First-principles data

Calculations on a hafnium substitutional on bismuth (Hf(Bi)) in rhombohedral Bi2Te3 (space group No. 166) with DFT-HSE06 yield a distance from the Hf atom to its nearest neighbour, Te (charge +1) of 2.90 Å and a displacement of the Hf atom from the lattice site (charge +1) of 0.24 Å.